DFT results

According to DFT-PBEsol, ScAg$_2$Sb (No. 123) has a resistivity times mean free path, ρλ (mean over directions) of 18.08 10⁻¹⁶ Ω m², a resistivity times mean free path, ρλ (in the basal plane) of 14.94 10⁻¹⁶ Ω m², a resistivity times mean free path, ρλ (along c) of 31.16 10⁻¹⁶ Ω m², a Poisson's ratio (Hill average) of 0.327, a longitudinal speed of sound in a polycrystal of 4.125 km/s and a transverse speed of sound in a polycrystal of 2.093 km/s.

At the PET-MAD-S 1.6+D3(BJ) (machine-learned potential) level, Ba$_2$SrNBi (No. 123) (remark: without LO-TO splitting) shows a top optical phonon of 134 cm-1.

According to PET-OMAD-S (machine-learned potential), Pb$_3$Sn$_2$SeTe$_4$ (No. 107) (uniaxial strain ∥ [100]: +2.4%) (remark: without LO-TO splitting) has a top optical phonon of 114 cm-1.

According to SCAN, Zr$_2$MoRh (No. 123) (same cell size and shape as Zr$_2$MoAg) has a density of states within about 0.2 eV of the Fermi level of 0.905 states/eV per atom and a mean Fermi velocity of 3.134 10⁵ m/s.

At the DFT-PBEsol level, Sn$_2$Ge$_3$SiN$_8$ (No. 160) (uniaxial strain ∥ [0001]: +0.75%) shows a volume of 10.8 Å³/atom.

According to DFT-r2SCAN, La$_4$O$_4$TeS (No. 65) (remark: without LO-TO splitting) has a top optical phonon of 537 cm-1.

At the DFT-r2SCAN level, Cs$_2$Hg$_3$Ti$_2$S$_8$ (No. 2) (remark: doubtful) shows a hole mass (harmonic mean over directions) of 2.707 m_e.

At the DFT-r2SCAN level, Mg$_2$Pt$_2$Ga (No. 12) shows a lattice constant a of 8.730 Å, a lattice constant b of 5.517 Å, a lattice constant c of 4.060 Å, a density of 9.751 g/cm³, a mean distance to the nearest neighbour of 2.602 Å and a mean distance from Pt to its 10 nearest neighbours of 2.742 Å.

According to DFT (LDA), Rb$_3$LuBr$_4$Cl$_2$ (No. 2) has an energy of formation of -2.16 eV/atom.

According to PET-MAD-S 1.6 (machine-learned potential), ZnLaPtAu (No. 160) has a lowest optical phonon at the zone centre (negative if imaginary) of 78.93 cm⁻¹.

According to DFT-HSE06, ZnSc$_2$SnN$_4$ (No. 82) has an energy of formation of -0.85 eV/atom.

According to SevenNet-0 (machine-learned potential), Ga$_4$AsBi$_3$ (No. 215) has a shear modulus (Hill average) of 12.81 GPa, a Young's modulus (Hill average) of 34.59 GPa, an elastic constant C11 of 52.11 GPa, an elastic constant C12 of 31.41 GPa, an elastic constant C44 of 14.78 GPa and a Poisson's ratio (Hill average) of 0.349.